First-principles data

With DFT-PBEsol, we obtain for CaPtGe in Pnma (wavelength: 633, thickness: 10) a minimum plasma energy over polarizations of 3.29 eV, an optical reflectance for 633 nm light of 54 %, a localized surface plasmon resonance quality factor −ε_1/ε_2 at 633 nm of 0.21, a CIELAB L* of 74, a CIE a* of 9 and a b* color value (+ yellow, − blue) of 8. Calculations on LaRh in Cmcm with DFT-r2SCAN yield a calculated density of 8.51 g/cc, an E_hull (compound itself excluded from the hull) of 44 meV per atom, a cohesion energy of 5.45 eV atom⁻¹ and a density of states at the Fermi level of 0.33 per eV per atom.